Simulation summary

r2SCAN gives H at the fcc Cu Σ7 (321)[-111] symmetric tilt GB (most stable site, one solute atom per 0.96 nm²) a distance between the hydrogen solute and its closest copper neighbor of 1.68 Å, a Bader charge of the H solute of -0.28 e and a Voronoi volume of the H solute of 7.5 Å^3.